Computed values

tetragonal Hf2Si [I4/mcm] was studied in PBE, where its volume equals 18.8 Å³ per atom. monoclinic SrCaAl4Si4 [P2/m] (biaxial ε_∥ = -1%, (001) plane) was studied in MACE-MPA-0 (machine-learned potential), where its volume equals 21.6 Å³ per atom. Within PBEsol, monoclinic NbMo3 [P2/m] is found to have a volume of 15.8 Å³ per atom. Within PBEsol, Al2Ga2P3As [Pm] (-1.6% uniaxial strain along [100]) is found to have a volume of 20.7 Å³ per atom.